* Co$_2$PtNi$_8$ [C2/m]: PBEsol+DMFT largest paramagnetic-state d-shell local moment at long times 1.280 Bohr magnetons, largest instantaneous d-shell moment m$_{inst}$ 1.764 Bohr magnetons, quasiparticle mass enhancement 2.594
* ordered V$_3$Al$_{0.5}$Ga$_{0.5}$ [P-4m2]: PBEsol+DMFT largest paramagnetic-state d-shell local moment at long times 0.508 Bohr magnetons, largest instantaneous d-shell moment m$_{inst}$ 1.955 Bohr magnetons, quasiparticle mass enhancement 1.424
* Pb$_2$Mo$_2$NO$_5$ [P4/mmm]: PBEsol+DMFT largest paramagnetic-state d-shell local moment at long times 0.204 Bohr magnetons, largest instantaneous d-shell moment m$_{inst}$ 1.677 Bohr magnetons, quasiparticle mass enhancement 1.248
* FeCoNi$_6$ [Cmcm], +1% (010) biaxial strain, out-of-plane dimension fixed: PBEsol+DMFT largest paramagnetic-state d-shell local moment at long times 2.574 Bohr magnetons, largest instantaneous d-shell moment m$_{inst}$ 2.784 Bohr magnetons
* 1T-Nb$_2$CS$_2$ [P-3m1]: PBEsol+DMFT largest paramagnetic-state d-shell local moment at long times 0.000 Bohr magnetons, largest instantaneous d-shell moment m$_{inst}$ 1.661 Bohr magnetons, quasiparticle mass enhancement 1.046
* TiGaBr6 [R-3]: PBEsol+DMFT largest paramagnetic-state d-shell local moment at long times 0.339 Bohr magnetons, largest instantaneous d-shell moment m$_{inst}$ 1.449 Bohr magnetons, quasiparticle mass enhancement 1.317
* orthorhombic Cr2AgN (chromium silver nitride) [#59]: PBEsol+DMFT (remark: not the ground state) largest paramagnetic-state d-shell local moment at long times 3.048 Bohr magnetons, largest instantaneous d-shell moment m$_{inst}$ 3.411 Bohr magnetons
* Ca$_2$RuCuO$_6$ [R3], at the lattice parameters of Ca$_2$RuAgO$_6$: PBEsol+DMFT largest paramagnetic-state d-shell local moment at long times 1.353 Bohr magnetons, largest instantaneous d-shell moment m$_{inst}$ 2.064 Bohr magnetons
* Fe$_2$PtPdNi$_4$ [Pmm2]: PBEsol+DMFT largest paramagnetic-state d-shell local moment at long times 2.737 Bohr magnetons, largest instantaneous d-shell moment m$_{inst}$ 2.903 Bohr magnetons
* LaCoGe [P4/nmm], on the lattice of LaCoSi: PBEsol+DMFT largest paramagnetic-state d-shell local moment at long times 0.303 Bohr magnetons, largest instantaneous d-shell moment m$_{inst}$ 1.435 Bohr magnetons, quasiparticle mass enhancement 1.439
* MnAg$_9$Au$_2$ [P4/mmm], at the lattice parameters of MnPd$_9$Au$_2$: PBEsol+DMFT largest paramagnetic-state d-shell local moment at long times 3.888 Bohr magnetons, largest instantaneous d-shell moment m$_{inst}$ 3.972 Bohr magnetons
* VRu4Ge3 [I4/mmm]: PBEsol+DMFT largest paramagnetic-state d-shell local moment at long times 0.838 Bohr magnetons, largest instantaneous d-shell moment m$_{inst}$ 1.895 Bohr magnetons, quasiparticle mass enhancement 1.649
* Mn3Cu [Pmmn], -0.75% uniaxial strain along [001]: PBEsol+DMFT largest paramagnetic-state d-shell local moment at long times 1.007 Bohr magnetons, largest instantaneous d-shell moment m$_{inst}$ 2.309 Bohr magnetons, quasiparticle mass enhancement 2.109
* Ta$_3$Nb$_2$CrC$_6$ [P3m1], uniaxial strain ε = -3% along [1-100]: PBEsol+DMFT largest paramagnetic-state d-shell local moment at long times 1.245 Bohr magnetons, largest instantaneous d-shell moment m$_{inst}$ 2.196 Bohr magnetons, quasiparticle mass enhancement 2.196
* CdI2-type palladium ditelluride: PBEsol+DMFT largest paramagnetic-state d-shell local moment at long times 0.033 Bohr magnetons, largest instantaneous d-shell moment m$_{inst}$ 0.818 Bohr magnetons, quasiparticle mass enhancement 1.018
* V$_2$Cu$_3$Ni$_3$ [Pmmm], uniaxial strain ε = +3.6% along [010]: PBEsol+DMFT largest paramagnetic-state d-shell local moment at long times 2.062 Bohr magnetons, largest instantaneous d-shell moment m$_{inst}$ 2.638 Bohr magnetons
* Sr$_3$Ni [P6$_3$22], at the lattice parameters of Sr$_3$Pt: PBEsol+DMFT largest paramagnetic-state d-shell local moment at long times 0.005 Bohr magnetons, largest instantaneous d-shell moment m$_{inst}$ 0.773 Bohr magnetons, quasiparticle mass enhancement 1.014
* MnRh$_5$Ag$_2$ [I4/mmm], at the lattice parameters of MnRh$_5$Cu$_2$: PBEsol+DMFT largest paramagnetic-state d-shell local moment at long times 2.367 Bohr magnetons, largest instantaneous d-shell moment m$_{inst}$ 2.941 Bohr magnetons
* inverse Heusler Fe$_2$CoGe, uniaxial ε_[001] = +2%, ε$_⊥$ = 0: PBEsol+DMFT largest paramagnetic-state d-shell local moment at long times 2.470 Bohr magnetons, largest instantaneous d-shell moment m$_{inst}$ 2.693 Bohr magnetons
* Ir$_4$Ni$_5$ [I4/mmm]: PBEsol+DMFT largest paramagnetic-state d-shell local moment at long times 0.432 Bohr magnetons, largest instantaneous d-shell moment m$_{inst}$ 1.058 Bohr magnetons, quasiparticle mass enhancement 1.585
* Sc$_2$NiIn$_8$ [P4/mmm]: PBEsol+DMFT largest paramagnetic-state d-shell local moment at long times 0.037 Bohr magnetons, largest instantaneous d-shell moment m$_{inst}$ 0.954 Bohr magnetons, quasiparticle mass enhancement 1.038
* Nb$_2$MoS$_2$Se$_4$ [P3m1]: PBEsol+DMFT largest paramagnetic-state d-shell local moment at long times 0.255 Bohr magnetons, largest instantaneous d-shell moment m$_{inst}$ 1.753 Bohr magnetons, quasiparticle mass enhancement 1.165
* L12 Ni3Fe [Pm-3m], +4.5% biaxial strain in the (111) plane, other dimensions held: PBEsol+DMFT largest paramagnetic-state d-shell local moment at long times 2.688 Bohr magnetons, largest instantaneous d-shell moment m$_{inst}$ 2.860 Bohr magnetons
* ScNi4Cu [F-43m]: PBEsol+DMFT largest paramagnetic-state d-shell local moment at long times 0.135 Bohr magnetons, largest instantaneous d-shell moment m$_{inst}$ 1.008 Bohr magnetons, quasiparticle mass enhancement 1.548